Calculated properties

According to DFT (PBE), MgZr3Cu4 (R-3m) has a bulk modulus of 107 GPa. At the DFT (r2SCAN) level, tetragonal sodium rhodium arsenide NaRh$_4$As$_3$ (P4/mmm) (spin polarisation off) shows a bulk modulus of 121 GPa. According to DFT (PBE), monoclinic scandium vanadium carbide Sc$_2$V$_3$C$_5$ (C2/m) has a bulk modulus of 225 GPa. According to r2SCAN+rVV10, Rb2SmSc2SbO8 (P-1) has a bulk modulus of 67 GPa. According to DFT (r2SCAN), chalcopyrite CaGeN$_2$ has a bulk modulus of 126 GPa. According to DFT (PBE), hexagonal vanadium iron boride VFeB (P$\bar{6}$2m) has a bulk modulus of 273 GPa. At the DFT (PBE) level, orthorhombic vanadium rhenium boride VReB$_2$ (Amm2) shows a bulk modulus of 322 GPa. According to r2SCAN+rVV10, Cs2Mn3Te4 (Ibam) has a bulk modulus of 22 GPa.